compound & case & functional & remark & result \\
\hline
amorphous SiO$_2$ with one added Ni atom & charge -1, mean over cells' lowest sites & r2SCAN & this method missed its lab check; a learned potential made the glass & d$_{NN}$ of Ni 1.85 Å \\
surface decomposition of NbCl$_2$* to NbCl* + Cl* on the Si termination of NbSi$_2$(10-12) & - & optB88-vdW//rev-vdW-DF2 & this method puts whole depositions too far uphill; the surface itself rearranges & energy of reaction with all species adsorbed separately -0.09 eV \\
gas-phase dissociative ionization e⁻ + RuCp2 → RuCp + Cp⁺ + 2 e⁻ & - & ωB97M-V//ωB97X-D3(BJ) & not checked against measurements & thermodynamic threshold energy at 0 K 14.17 eV \\
reaction Ru(cod)* → Ru* + cod* on Ru(0001) & cod: 1,5-cyclooctadiene & harmonic transition-state theory on optB88-vdW//rev-vdW-DF2 & the same calculation in rev-vdW-DF2 missed its lab check on barriers; DFT didn't follow the whole path & log10(k$_f$/s⁻¹) at 200 °C -1.7; log10(k$_f$/s⁻¹) at 300 °C 0.8; log10(k$_f$/s⁻¹) at 400 °C 2.6; log₁₀(k_−1/s⁻¹), reverse step, per site with θ = 1 for each reacting adsorbate, T = 300 °C 1.9 \\